Computed values

Within rigid-ion Morse (force field), SiO2 (P6222) is found to have an energy relative to the P41212 structure of -46.20 meV/atom.